Within r2SCAN+rVV10, CsCaAsI₆ [P312, No. 149] is found to have an energy of formation of -1.05 eV per atom.
Within r²SCAN, LaAgAu₂ [Fm-3m, No. 225] is found to have an energy of formation of -0.62 eV per atom.
Within r2SCAN+rVV10, K5BrCl4 [C2/m] is found to have an energy of formation of -2.22 eV per atom.
(NH₄)₂VO(P₂O₇) [P4bm, No. 100] was studied in r2SCAN+U+rVV10, where its energy of formation equals -1.53 eV per atom.
C₁₂H₂₀MnN₆O₈S₂ [C2/m, No. 12] was studied in r2SCAN+rVV10, where its energy of formation equals -0.33 eV per atom.
C₁₆H₁₃NO₄S [P-1, No. 2] was studied in r2SCAN+rVV10, where its energy of formation equals -0.21 eV per atom.
Within r²SCAN, LaIrAs [P63/mmc] is found to have an energy of formation of -1.13 eV per atom.
Ba₃Ca₂Mg₃ [Immm, No. 71] was studied in r²SCAN, where its energy of formation equals -0.03 eV per atom.